Calculated properties

With HSE06 on r²SCAN geometries, we obtain for a Zn atom (bonded to 4 O; 3.24 Å from the defect) at interstitial H (charge -1; as a hydroxyl; nearest metals Ga at 2.2 Å, Zn at 2.4 Å, In at 2.7 Å, Ga at 2.8 Å and Zn at 2.9 Å) in InGaZnO$_{4}$ in a low-density amorphous state at 5.53 g/cm³ (remark: such values missed their lab check; a learned potential made the glass; metals trap two of the electrons, and in HSE06 such forms are almost never as stable as charge +1; includes a lasting rearrangement of the glass) a ⁶⁷Zn quadrupolar coupling constant C_Q of -22.2 MHz.